Simulation summary

single H$_{2}$O molecule on freestanding monolayer h-BN with a pore formed by removing one N atom and its three neighbors and replacing the 6 edge atoms with O, at the saddle point for passage through the sheet | r2SCAN+rVV10 | longest O-H bond length in the molecule 0.960 Å | mean outward in-plane relaxation of the nearest atoms around the opening, away from the guest 0.04 Å | maximal single-atom displacement in the host sheet 0.27 Å | sheet distortion energy ΔE$_{dist}$ 0.11 eV | total m$_{spin}$ 0.00 Bohr magnetons
one H$_{2}$O molecule on free-standing graphene with a 10-atom vacancy cluster (two fused rings) edged by 8 C-H groups (one H per rim carbon), at the physisorption minimum | r2SCAN+rVV10 | longest O-H bond length in the molecule 0.966 Å | maximal single-atom displacement in the host sheet 0.16 Å | total m$_{spin}$ 0.00 Bohr magnetons